DFT results

| Crystal | Symmetry | System | experiment | Method | Result |
|---|---|---|---|---|---|
| ThVN3 | R3c | - | - | DD-RSH-CAM with spin-orbit coupling | computed excess of the least direct gap over the band gap by DD-RSH-CAM 0.08 eV |
| Ga$_{2}$SiF$_{6}$ | #164 | - | - | HSE06 | computed least direct gap 5.69 eV; computed band gap with spin-orbit coupling 5.67 eV |
| YRhGe$_{2}$ | #71 | - | - | r2SCAN | root-mean-square Fermi velocity 5.49 10⁵ m/s |
| ZrSnS$_{3}$ | #62 | - | density = 4.302 g/cm³ (orthorhombic, calculated from X-ray cell) | r²SCAN+rVV10 | density 4.24 g/cm³; energy above competing phases -15 meV/atom; cohesive energy 5.04 eV/atom |
| NaBi(CO$_{3}$)$_{2}$ | #15 | - | - | HSE06 | computed band gap 5.22 eV |
| Li2UO4 | Cmmm | temperature: 300 | - | Boltzmann equation in PET-OMat, on a structure that the potential relaxed and DFT didn't | mean lattice thermal conductivity at 300 K by the Boltzmann equation in a learned potential 13.53 W/(m K); lattice thermal conductivity in its best direction at 300 K by the Boltzmann equation in a learned potential 25.42 W/(m K); lattice thermal conductivity in its worst direction at 300 K by the Boltzmann equation in a learned potential 7.22 W/(m K); ratio of the best direction's lattice thermal conductivity to the worst's at 300 K by the Boltzmann equation in a learned potential 3.52; mean lattice thermal conductivity with one isotope of each element at 300 K by the Boltzmann equation in a learned potential 13.61 W/(m K); mean width of the phonons, as a share of their frequency, at 300 K by the Boltzmann equation in a learned potential 2.0 % |
| BaCa$_{2}$PtAu$_{3}$ | #44 | - | - | r2SCAN | volume 25.9 Å³ per atom |
| Sc$_{2}$Mo$_{3}$Ge$_{4}$ | #62 | - | - | r2SCAN | density 7.49 g/cm³; energy above competing phases -90 meV/atom; cohesive energy 5.07 eV/atom; states at Fermi level 0.34 per eV per atom |
| In$_{2}$Te$_{2}$S | #44 | - | - | HSE06 | volume 34.5 Å³ per atom |
| LiPdAl$_{2}$ | #225 | - | - | r2SCAN | phonon-limited resistivity at 300 K along the best direction in r2SCAN 5.79 μΩ cm; ratio of the highest to the lowest resistivity by direction in r2SCAN 1; phonon-limited resistivity at 77 K by Ziman's formula in r2SCAN 0.69 μΩ cm; rise of the phonon-limited resistivity with temperature at 300 K in r2SCAN 0.394 % per K; Drude lifetime of the electrons at 300 K in r2SCAN 16.0 fs; plasma energy in r2SCAN 7.27 eV |
| GaO | Imm2 | - | - | r2SCAN | density 4.65 g/cm³; cohesive energy 4.57 eV/atom |
| wulfenite (PbMoO4) | I41/a | - | refractive index = 2.362 (scheelite, at 589 nm), size of the birefringence = 0.12 (wulfenite, single crystal, at 589 nm) | r²SCAN, of the electrons alone, at long wavelengths | refractive index 2.220; birefringence 0.089 |